Q: What does HSE06 give for B on Si's site next to Cl on C's site in 4H-SiC (space group P63mc)?
A: The (+2/+1) level relative to the valence band maximum is 2.25 eV, the (+2/+1) level's depth below the conduction band minimum is 0.89 eV, the (+1/0) level relative to the valence band maximum is 2.57 eV, the (+1/0) level's depth below the conduction band minimum is 0.57 eV, the (0/−1) level relative to the valence band maximum is 3.06 eV and the (0/−1) level's depth below the conduction band minimum is 0.08 eV.